## TmCrO4 (space group I4122)
r2SCAN+U results
modulus of rigidity (G): 56.1 GPa
modulus of elasticity in tension: 150 GPa
Poisson ratio (ν): 0.33
density: 6.24 g/cm³
bulk modulus B: 148 GPa
A^U: 1.7

## Zn3GaO4 (space group I-42m, tetragonal)
r2SCAN meta-GGA results
modulus of rigidity (G): 41.2 GPa
modulus of elasticity in tension: 113 GPa
Poisson ratio (ν): 0.37
density: 5.65 g/cm³
bulk modulus B: 142 GPa
A^U: 0.67